Computed values

Within unimolecular rate theory on ωB97M-V//PBE0-D3(BJ), gaseous Hf(N(CH3)2)4 (10 Pa diluted in 100 Pa N$_2$) (remark: this method missed its lab check on main-group rates) is found to have a lg(k/s⁻¹) at 400 °C, total for one-step unimolecular decomposition of -0.3.